First-principles data

- Rh3Sn2Ge (0001) surface in P-6: r2SCAN E_vac − E_F 4.60 eV
- WNiB2 in Pnma, (112) surface, no spin: r2SCAN E_vac − E_F 5.12 eV
- ScInO (10-14) surface in R-3m: r2SCAN E_vac − E_F 3.43 eV
- ordered LiIn0.5Al0.5 (01-18) surface in R-3m: r2SCAN E_vac − E_F 3.98 eV
- Cs2Au (001) surface in I4/mmm: r2SCAN+rVV10 E_vac − E_F 2.35 eV
- ordered W0.75Mo0.25 (310) surface in Pm-3n: r2SCAN E_vac − E_F 4.46 eV
- CaYZn4 (121) surface in Immm: r2SCAN E_vac − E_F 3.13 eV
- GdMnCu4 (201) surface in Cmmm: r2SCAN E_vac − E_F 3.69 eV
- ZrNi2B2C (110) surface in I4/mmm, NSP calculation: r2SCAN E_vac − E_F 4.07 eV
- LiNiAl2 in Fm-3m, (210) surface, no spin: r2SCAN E_vac − E_F 3.44 eV
- PdGaO2 (10-10) surface in P63/mmc: r2SCAN E_vac − E_F 5.20 eV
- OsIr3Al4 in R-3m, (10-11) surface: r2SCAN E_vac − E_F 4.53 eV